Simulation summary

YZnSn₂ (space group No. 129) | DFT-r2SCAN | dν/dP of the highest-wavenumber mode: 4.9 cm-1/GPa | Gruneisen parameter of the highest phonon mode: 1.76 | minimum of −∂ln ωi/∂ln V over modes with ωi ≥ 50 cm-1: 1.3 | modulus of volume elasticity: 65 GPa
Gd₃ScO₆ (space group No. 148), at 600 kelvin | DFT-r2SCAN | median phonon MFP for thermal transport: 56 nm | median group velocity of heat-carrying phonons: 2.9 km/s | κ-weighted median phonon relaxation time: 17 ps
SrCaZnSbAs (space group No. 36) | r2SCAN+rVV10 | average on-site force constant of Sr: 58 N/m | average on-site force constant of Ca: 87 N/m | average on-site force constant of Zn: 74 N/m | average on-site force constant of Sb: 101 N/m | average on-site force constant of As: 98 N/m
BaV(PO₄)₂ (space group No. 12) | r2SCAN+U and HSE06 | ion-clamped dielectric constant: 3.28 | lattice contribution to the static dielectric constant: 8.60 | index of refraction (n): 1.81 | birefringence δ: 0.124 | below-gap reflectance: 0.083 | optical polarizability: 16.8 Å³ per formula unit
MgCdO₂ (space group No. 59) | DFT-r2SCAN | position of the strongest infrared absorption band: 385 cm⁻¹ | maximum IR mode intensity: 532 km/mol | combined IR intensity of all vibrational modes: 2524 km/mol | largest ωLO among the polar modes: 623 cm⁻¹
Cu₃AsSe₂S₂ (space group No. 42), electrons in the conduction band | r2SCAN + SOC (remark: The undoped crystal's own electrons and holes change the coefficient by 10 μV/K or more up to 10²⁰ per cm³ at 300 K, up to 10²¹ at 600 K and up to 10²¹ at 900 K, and the second set's often at heavier doping and lower temperature too. Those values, of which some even have their sign reversed, hang on the overlap, and on giving electrons and holes the same relaxation time. r2SCAN can close a real gap) | S at carrier concentration 1e+18 cm⁻³ and T = 900 K: 50 uV/K | S at carrier concentration 1e+19 cm⁻³ and T = 900 K: 50 uV/K | S at carrier concentration 1e+20 cm⁻³ and T = 900 K: 44 uV/K | S at carrier concentration 1e+21 cm⁻³ and T = 900 K: -16 uV/K
WAl₅ (space group No. 182) | DFT-r2SCAN | W c-axis RMS displacement at 298 K: 0.051 angstrom | rms displacement of W perpendicular to c at 298 K: 0.052 angstrom | Al c-axis RMS displacement at 298 K: 0.070 angstrom | rms displacement of Al perpendicular to c at 298 K: 0.074 angstrom
Sc₃GaO₆ (space group No. 36), holes in the valence band | HSE06 + SOC | (PF/τ)_max (300 K): 8.9 ×10¹⁰ W/(m K² s) | (PF/τ)_max (600 K): 28 ×10¹⁰ W/(m K² s) | (PF/τ)_max (900 K): 39 ×10¹⁰ W/(m K² s)
ordered In₀.₇₅Ga₀.₂₅P (space group No. 215) | DFT-r2SCAN (remark: signs depend on the cell's orientation) | r41^ion: 0.69 pm/V
Ca₄Ti₄O₁₁ (space group No. 6) | r2SCAN+U | volume per atom: 11.9 Å³ per atom
ordered ZnSe₀.₈S₀.₂ (space group No. 160) | DFT-r2SCAN | largest linear electro-optic coefficient: 2.70 pm/V | maximum n³r: 41.6 pm/V | highest n³r normalized by the relative permittivity in the field direction: 4.48 pm/V
Sr₂LaSbO₆ (space group No. 148) | DFT-r2SCAN | Sr c-axis RMS displacement at 298 K: 0.118 angstrom | rms displacement of Sr perpendicular to c at 298 K: 0.096 angstrom | La c-axis RMS displacement at 298 K: 0.078 angstrom | rms displacement of La perpendicular to c at 298 K: 0.073 angstrom | Sb c-axis RMS displacement at 298 K: 0.062 angstrom | rms displacement of Sb perpendicular to c at 298 K: 0.059 angstrom
AlAs₃O₉ (space group No. 9) | DFT-r2SCAN | ion-clamped dielectric constant: 2.97 | lattice contribution to the static dielectric constant: 3.85 | index of refraction (n): 1.72 | birefringence δ: 0.018 | below-gap reflectance: 0.071 | optical polarizability: 16.0 Å³ per formula unit
RuBr3 (space group Pmmn), electrons | r2SCAN + SOC (remark: The undoped crystal's own electrons and holes change the coefficient by 10 μV/K or more up to 10²⁰ per cm³ at 300 K, up to 10²⁰ at 600 K and up to 10²¹ at 900 K, and the second set's often at heavier doping and lower temperature too. Those values hang on the gap, and on giving electrons and holes the same relaxation time. r2SCAN usually makes a gap too narrow. HSE06 gives these bands a gap of 1.11 eV) | S at carrier concentration 1e+18 cm⁻³ and T = 300 K: -194 uV/K | S at carrier concentration 1e+19 cm⁻³ and T = 300 K: -233 uV/K | S at carrier concentration 1e+20 cm⁻³ and T = 300 K: -239 uV/K | S at carrier concentration 1e+21 cm⁻³ and T = 300 K: -70 uV/K
Hf2ZrNi4Bi4 (space group I-42m) | DFT-r2SCAN | average on-site force constant of Hf: 172 N/m | average on-site force constant of Zr: 172 N/m | average on-site force constant of Ni: 135 N/m | average on-site force constant of Bi: 159 N/m
SrRh2P2 (space group I4/mmm) | DFT-r2SCAN | temperature coefficient of resistivity at 300 K: 0.37 % per K | volume resistivity at 77 K: 5.8 μΩ·cm | resistivity of a 8 nm nanowire along the most favorable of the three axes at 300 K: 45 μΩ·cm | current-weighted MFP at 300 K: 4.0 nm | τ_Drude (300 K): 6.9 fs | electronic thermal conductivity κe at 300 K estimated using the Wiedemann-Franz law: 20 W/(m·K)